Simulation summary

Within DFT (r2SCAN), KBa2NbO4(O2) (C2/c) is found to have a density of 4.38 g/cm^3 and an atomisation energy per atom of 5.43 eV atom⁻¹. Mn2AlSiAs4 (I-4) was studied in DFT (r2SCAN), where its density equals 4.20 g/cm^3, its energy above the convex hull of competing phases equals 117 meV per atom, its atomisation energy per atom equals 3.57 eV atom⁻¹ and its electronic density of states at the Fermi level N(EF) equals 0.27 per eV per atom.